DFT results

detailed balance with unit sticking on r²SCAN+rVV10//rev-vdW-DF2 run on Co(iPr-amd)2 adsorbed on Co/Si-terminated CoSi2(110), iPr-amd: N,N'-diisopropylacetamidinate (remark: the same calculation in rev-vdW-DF2 missed its lab check on binding energies; may be bound too weakly, as this method favours another spin) finished: lg(k_des/s⁻¹) at T = 200 °C = -2.1, lg(k_des/s⁻¹) at T = 300 °C = 2.2, lg(k_des/s⁻¹) at T = 400 °C = 5.2
HSE06 hybrid DFT run on Si3N4 on Si(001), Si atom (bonded to 4 N at 1.72 to 1.78 Å; 3.5 Å from the defect's centre; 3.5 Å into the amorphous Si3N4 from the interface) at interstitial H (charge -1; 1.1 Å into the amorphous Si3N4 from the interface) in a stack (remark: one small model of the interface) finished: ground-state IAO charge of Si = 1.47 e
LDA on r²SCAN+rVV10 geometries run on O vacancy at the 180° domain wall on (010) in polar orthorhombic (Pca2₁) HfO2, with the tetragonal pattern reversed and the polar layers in register, which is locally Pbca, charge +1, defect at (0.25, 0.75, 0.25) of the non-polar parent's cell, 3-fold O site, one defect per 53 Å² of wall (remark: not checked against measurements; uncorrected for its images' field, which can attract the wall) finished: defect–domain-wall binding energy (positive = attractive) = 0.002 eV, magnitude of the defect energy difference between the two domains = 0.000 eV
r2SCAN meta-GGA run on amorphous InGaZnO4, O atom (bonded to 2 Ga and 1 Zn; 3.67 Å from the defect) at an O vacancy (charge +2; the missing O was bonded to 2 In and 1 Zn; nearest metals In at 2.2 Å, Ga at 2.4 Å, Zn at 2.7 Å, Ga at 3.0 Å and In at 3.0 Å) (remark: such values missed their lab check; a learned potential made the glass) finished: ¹⁷O quadrupolar coupling constant C_Q = 5.66 MHz, EFG asymmetry parameter η = 0.28
HSE06 hybrid DFT run on O vacancy with added H near the amorphous SiO2/amorphous InGaZnO4 interface (model 2), 2.1 Å into the amorphous InGaZnO4 from interface 2 (remark: one site in one model; a lower structure may be missing; the passivant doesn't stay bonded at the defect; its depth differs with its charge; not checked against measurements) finished: energy to release H to an interstitial site 5.0 Å into amorphous InGaZnO4, Fermi level at the VBM of amorphous InGaZnO4 = -0.09 eV, binding energy versus interstitial H 5.0 Å into amorphous InGaZnO4, positive if bound, EF at the center of the a-InGaZnO4 band gap = -0.09 eV, E_bind (> 0 if bound) relative to interstitial H 5.0 Å into amorphous InGaZnO4, EF at CBM (a-InGaZnO4) = -0.09 eV
harmonic transition-state theory on rev-vdW-DF2 run on Al(CH3)3* + MoF6* → Al(CH3)3F* + MoF5* on Mo(110) (remark: this method missed its lab check on barriers; only an estimate, as no saddle converged) finished: log10 of the site-normalized backward rate constant in s⁻¹ at unit coverages, 300 °C = -1.3
RPBE ΔSCF on r²SCAN+rVV10 geometries run on clean Ir(111), C atom (bonded to H and C, and to 2 Ir of the surface; one of 2 alike) of intact adsorbed C2H2, coverage 0.98 per nm² (remark: not checked against measurements) finished: C 1s XPS chemical shift with respect to C bonded to H and C in C2H2 gas, with the work function of the surface before adsorption added = -2.20 eV
r²SCAN-D4//ωB97X-D3(BJ) run on gaseous WCl5(NHMe2)⁻, triplet, anion of: pentachloro(dimethylamine)tungsten (remark: the singlet is spin-contaminated, so the true gap is probably about twice this) finished: electronic energy of the singlet state with respect to the triplet state = 0.33 eV
ωB97X-D3(BJ) run on gaseous GeCl, name: chlorogermylidyne radical finished: zero-point energy correction = 0.026 eV, harmonic vibrational frequency = 417 cm-1
r²SCAN-D4/SMD//B3LYP-D4 run on the aqueous cleavage of the Si-O bond of SiF3-OPO(OH)2 (a cluster model of phosphosilicate glass) by HF2⁻, 3 further explicit waters, etchant at 1 mol/L, associative path (remark: this method missed its lab check) finished: Gibbs free energy of the reactant complex relative to the separated reactants at 25 °C = -31.3 kJ mol⁻¹, Gibbs free energy difference ΔG at 25 °C of transition state 1 (Si-O formation accompanied by H transfer) with respect to the sum of the isolated reactants = -21.8 kJ mol⁻¹, Gibbs free energy of the first intermediate (adduct) relative to the separated reactants at 25 °C = -52.3 kJ mol⁻¹, Gibbs free energy of TS2 (2 H transfers) relative to the separated reactants at 25 °C = -47.5 kJ mol⁻¹, second-intermediate free energy referenced to the free reactants (adduct, 25 °C) = -58.5 kJ mol⁻¹, free energy of TS3 with respect to the isolated reactants at 25 °C for Si–F bond formation with 3 hydrogen transfers = -47.3 kJ mol⁻¹
r²SCAN+rVV10 run on single Au atom on freestanding 1T-TiS2 monolayer with two S vacancies at nearest sites on opposite faces, where it lands finished: net Bader charge of Au = -0.49 e, Hirshfeld moment on Au = 0.01 Bohr magnetons, total magnetization = 3 Bohr magnetons, shortest Au-Ti distance = 2.66 Å
ωB97X-D3(BJ) run on gaseous BCl(OtBu)⁺, singlet, cation of: (tert-butoxo)chloroboron finished: Hirshfeld charge of the boron atom = 0.46 e, Hirshfeld charge of the chlorine atom = 0.18 e, Hirshfeld charge of the tert-butoxy group = 0.36 e
r²SCAN+rVV10 run on wurtzite-structure AlN with 8.33% of its cation sites occupied by La, (0001) film at 0% biaxial strain, one quasi-random Al44La4N48 cell (remark: this method missed its lab check) finished: high-frequency relative permittivity ε∞ perpendicular to c = 4.67, extraordinary component of the high-frequency dielectric tensor, E ∥ c = 4.82
DD-PBE0 on HSE06 geometries run on α-quartz silicon dioxide, Ga_{Si}-N_{O} associate, charge 0, spin 1, about C1 symmetry, nucleus: Si with 3 O at 1.59 Å and 1 N at 1.77 Å, 1.77 Å from the atom with the most spin finished: integrated spin magnetization in the atom's Voronoi volume = 0.008 electrons
HSE06 on r²SCAN+rVV10 geometries run on Ge-for-Zr substitution at the (010)-plane 180° ferroelectric domain wall in o-phase (Pca2_1) ZrO2, with the tetragonal pattern kept and the polar layers in register, charge 0, defect at (0, 0, 0) of the non-polar parent's cell, one defect per 54 Å² of wall (remark: not checked against measurements) finished: magnitude of the defect energy difference between the two domains = 0.000 eV
RPBE on r²SCAN+rVV10 geometries run on Ir (single atom) / free-standing pristine 1L 1H-MoTe2 (remark: not checked against measurements) finished: Eb for penetration through the sheet, from the most stable site = 1.83 eV
r²SCAN+rVV10 run on Sc-doped layered hexagonal GaN (41.7% of cation sites, layers held flat), clamped to the wurtzite phase's (0001) plane at -2% biaxial strain, one quasi-random Ga28Sc20N48 cell (remark: not checked against measurements) finished: energy relative to the wz film = 389.4 meV per formula unit
r2SCAN meta-GGA run on germanium, B_{Ge}-H_{i} associate, at the measured lattice, charge 0, C3v symmetry, atom: the defect's H, with 1 B and 1 Ge as neighbours finished: maximum eigenvalue of the atom's 3×3 on-site Hessian block (all other atoms frozen) = 12.8 eV/Å², second-largest eigenvalue of the single-atom Hessian (all other atoms frozen) = 0.90 eV/Å², smallest eigenvalue of the on-site force-constant matrix with all other atoms held fixed = 0.88 eV/Å², harmonic zero-point energy difference (H minus D) = 51 meV
r²SCAN on HSE06 geometries run on β-Si3N4 (P63/m), N on Si's site, charge -2, spin 1/2, about C1 symmetry, nucleus: Si with 4 N at 1.72 to 1.77 Å, 2.8 Å from the atom with the most spin (remark: the isotropic part lacks core polarization) finished: Si-29 contact hyperfine constant = -8.58 MHz, axial spin-dipolar term b of the ²⁹Si A-tensor (A∥ = a_iso + 2b) = -2.62 MHz
r²SCAN+rVV10 run on bare wurtzite ZnO(10-10), surface Zn atom (bonded to 3 O, and to N of the adsorbate; 0.1 Å above the adsorbate-free surface's top heavy atom; one of 2 alike) beside the adsorbed product of the step Hf(NEtMe)4 → Hf(NEtMe)3* + NEtMe*, coverage 0.75 per nm² (remark: the product may have lower forms) finished: d_min(Zn–O) = 1.94 Å, Zn-O bond length (max) = 2.03 Å, r(Zn_surf–N_ads) = 2.05 Å
rev-vdW-DF2 run on SiCl3N(C(CH3)(NCH3))(CH3) adsorbed on Co/Si-terminated CoSi(100) (remark: a lower, chelated state may have been missed) finished: change in zero-point vibrational energy (ZPVE) upon adsorption = 0.04 eV, Bader net charge Q_ads = -0.03 e, Δφ on adsorption at 1.56 nm² per adsorbate = -0.92 eV, highest adsorbate normal-mode frequency (harmonic approximation) = 3055 cm-1
rev-vdW-DF2 run on F_Si in NiSi2(111) (Si-terminated, top-plane site), F relaxes off the site finished: Δz of F from the topmost clean-surface atoms (positive outward) = 0.11 Å, off-center displacement of F = 1.05 Å, nearest-neighbor F–Si distance = 1.82 Å, nearest-neighbor F–Ni distance = 2.24 Å, net Bader charge of F = -0.82 e, maximal displacement magnitude among host atoms = 0.16 Å
r²SCAN+rVV10 run on W native oxide, modeled as a-WO3 with 4.1 OH/nm², bis(acetylacetonato)dioxomolybdenum adsorbed, 1.46 nm² cell (remark: not checked against measurements; one patch of a glass that a learned potential made) finished: molecular E_ads, negative for exothermic adsorption = -1.51 eV
PBE0-D3(BJ)//ωB97X-D3(BJ) run on gas-phase dissociative ionization e⁻ + InMeF(dmp) → InMe(dmp) + F⁺ + 2 e⁻, dmp: 3-dimethylaminopropyl (remark: not checked against measurements) finished: thermochemical threshold at 0 K = 22.73 eV
r2SCAN meta-GGA run on amorphous ternary oxide containing indium and gallium in a mole ratio of 1 to 2, O atom (bonded to 1 In and 2 Ga; 2.61 Å from the defect) at interstitial H (charge +1; as a hydroxyl; nearest metals Ga at 2.4 Å, Ga at 2.4 Å, Ga at 2.7 Å, Ga at 2.8 Å and Ga at 3.0 Å) (remark: such values missed their lab check; a learned potential made the glass; includes a lasting rearrangement of the glass) finished: ¹⁷O quadrupolar coupling constant C_Q = 5.08 MHz, EFG asymmetry parameter η = 0.55
LAK on r²SCAN geometries run on amorphous In-Ga-Zn-O (In:Ga:Zn = 2:2:1), defect-free (remark: such values missed their lab check; a learned potential made the glass) finished: per-sample mean magnitude of the ¹⁷O nuclear quadrupole coupling constant C_Q, averaged across 8 quenched samples = 3.71 MHz, smallest site-averaged ¹⁷O C_Q magnitude among 8 quenched models = 3.47 MHz, ¹⁷O NMR quadrupolar coupling C_Q (mean absolute value, maximum over 8 melt-quench models) = 3.83 MHz, scatter (1σ) of the mean size of the quadrupole coupling C_Q of ¹⁷O (over 8 quenched samples) = 0.14 MHz, mean size of the quadrupole coupling C_Q of ⁶⁷Zn (mean over 8 quenched samples) = 20.6 MHz, mean size of the quadrupole coupling C_Q of ⁶⁷Zn (lowest of 8 quenched samples) = 17.3 MHz
ωB97M-V//ωB97X-D3(BJ) run on gaseous Mo(CO)2(PH3), name: dicarbonyl(phosphine)molybdenum finished: negative-ion energy change on relaxing from the neutral's geometry = -0.03 eV
ωB97M-V//ωB97X-D3(BJ) (ωB97X-V for some structures) run on reactant complex of the gas-phase oxidative addition CoCp(CO) + SiH2Cl2 → Co(SiH2Cl)CpCl(CO), triplet (remark: not checked against measurements) finished: enthalpy relative to the separated reactants at 298 K = -16.9 kJ mol⁻¹
ωB97X-D3(BJ) run on gaseous WCp2⁺, quartet, cation of: bis(cyclopentadienyl)tungsten finished: Hirshfeld charge of the tungsten atom = 0.45 e, Hirshfeld group charge q(Cp) per ligand = 0.27 e, unpaired spin population on tungsten from Hirshfeld analysis = 2.49, Hirshfeld spin population on each cyclopentadienyl ligand = 0.26
PBE0-D3(BJ) run on gaseous SnCl3(NSi2H6), NSi2H6: disilylamido finished: d(Sn-Cl), centre to ligand = 2.299 Å, d(Sn-N), centre to ligand = 1.993 Å, intrinsic atomic orbital (IAO) charge of the central Sn atom = 1.37 e, Bader partial charge on the Sn centre = 2.11 e
scalar-relativistic r²SCAN run on an isolated pair of neutral Ne and Bi atoms, lowest electronic state found, relative to the separate atoms (remark: not checked against measurements) finished: pair potential V(r) at r = 0.6 Å = 723.5 eV, pair potential V(r) at r = 0.7 Å = 430.5 eV, pair potential V(r) at r = 0.8 Å = 269.4 eV
optB88-vdW//rev-vdW-DF2 run on an adlayer of atomic C on Si/Ti-terminated Ti5Si3(0001), 1.44 nm² cell (remark: not checked against measurements; the surface itself rearranges; lies above a mixture of thinner and denser layers in rev-vdW-DF2; its magnetic state may differ from rev-vdW-DF2's; the program warned about an electronic state) finished: average formation energy per adsorbate with respect to CH4 and H2 gases, 12.5 adsorbates/nm² = 1.23 eV